formula & symmetry & system & theory & remark & surface energy γ [J/m2] \\
\hline
AgCu & Cmmm & (001) face, 9.6 Å thick film & EAM (force field) & - & 1.2 \\
InAlPSb & R3m & (11-20) surface, 6.3 Å film & DFT (LDA) & doubtful: it includes the strain energy of another functional's geometry & 0.6 \\
Hf₂Nb₂Zn & I4/mmm & (110) face, 7.0 Å thick film & DFT (PBEsol) & - & 2.0 \\
Cd₂HgS₂Te & Imm2 & (010) face, 12.9 Å thick film & hybrid DFT (HSE06) & - & 0.4 \\
NbW₃Mo₂ & Imma & (110) face, 4.0 Å thick film & hybrid DFT (HSE06) & doubtful: it includes the strain energy of another functional's geometry & 3.4 \\
Ba₂ScO₄ & I4/mmm & (001) face, 13.2 Å thick film & r²SCAN+rVV10 & - & 0.7 \\
KCuS & Pnma & (001) surface, 6.2 Å film & hybrid DFT (HSE06) & - & 0.2 \\
Sr₂NiH₅ & I4mm & (100) face, 10.3 Å thick film & DFT (PBEsol) & - & 0.8 \\
SrMg2Au4Al & R-3m & (10-10) surface, 5.2 Å film & MACE-MPA-0 (machine-learned potential) & - & 0.7 \\
YRu₄P₂ & P4₂/mnm & (001) face, 3.7 Å thick film & PET-MAD-S 1.6 (machine-learned potential) & - & 2.2 \\
MnCoPtAl & F-43m & (110) surface, 8.4 Å film & DFT (PBEsol) & - & 2.1 \\
SrMgGe & Pnma & (001) surface, 4.2 Å film & DFT (PBEsol) & - & 0.7 \\
Sc₅Sb₄S & I4/mmm & (100) face, 8.1 Å thick film & optB88-vdW & doubtful: it includes the strain energy of another functional's geometry & 1.1 \\
Pd₃Ni₇ & C2/m & (100) face, 12.7 Å thick film & hybrid DFT (HSE06) & doubtful: it includes the strain energy of another functional's geometry & 1.3 \\
RuNi₂Cu & P-6m2 & (11-20) face, 3.8 Å thick film & PBEsol+SOC & - & 2.7 \\
Ca₃Pt₄Si₂ & C2/m & (010) face, 8.5 Å thick film & vdW-DF-cx & doubtful: it includes the strain energy of another functional's geometry & 1.3 \\
KMnCl₃ & P4/mbm & (100) face, 10.3 Å thick film & hybrid DFT (HSE06) & not the ground state & 0.2 \\
MgLaSc2Pd4 & R-3m & (11-20) surface, 9.1 Å film & PET-OMAD-S (machine-learned potential) & - & 1.1 \\
Cu₂ZnBr₄ & I-42m & (101) face, 10.0 Å thick film & MACE-MPA-0 (machine-learned potential) & - & 0.0 \\
Hg2Zn2STe3 & Cm & (010) surface, 4.3 Å film & SevenNet-l3i5 (machine-learned potential) & - & 0.1 \\
Ge₂SbTe₄ & C2/m & (110) face, 3.9 Å thick film & PET-OMat-S (machine-learned potential) & - & 0.2 \\
YCoGa & P-62m & (10-10) face, 17.9 Å thick film & hybrid DFT (HSE06) & doubtful: it includes the strain energy of another functional's geometry & 1.5 \\
AuCu2In4 & C2/m & (100) surface, 7.1 Å film & DFT (LDA) & - & 1.2 \\
CoNi₂InSb & P-6m2 & (11-20) face, 4.1 Å thick film & DFT (r2SCAN) & - & 1.2 \\
BaNi₂Si & R-3m & (10-10) face, 11.6 Å thick film & DFT (LDA) & doubtful: it includes the strain energy of another functional's geometry & 1.8 \\
HgSn₃SbAs & P2₁/m & (010) face, 6.1 Å thick film & DFT (r2SCAN) & - & 0.4 \\
W₄Rh₅Zn & P4/mmm & (110) face, 3.9 Å thick film & DFT (PBEsol) & - & 3.0 \\
MgRh₂Ni & I-4m2 & (100) face, 3.7 Å thick film & vdW-DF & doubtful: it includes the strain energy of another functional's geometry & 1.6 \\
SrMg₂As₂ & P-3m1 & (11-20) face, 17.6 Å thick film & DFT (PBEsol) & - & 0.9 \\
Ti₅NiGa₄ & P4/mmm & (110) face, 7.8 Å thick film & DFT (PBEsol) & - & 1.8 \\
TaMo₂C & P6₃/mmc & (11-20) face, 6.0 Å thick film & optB88-vdW & doubtful: it includes the strain energy of another functional's geometry & 2.8 \\
Sr₃Zn₂Sn₂ & Immm & (100) face, 11.4 Å thick film & BEEF-vdW & doubtful: it includes the strain energy of another functional's geometry & 0.7 \\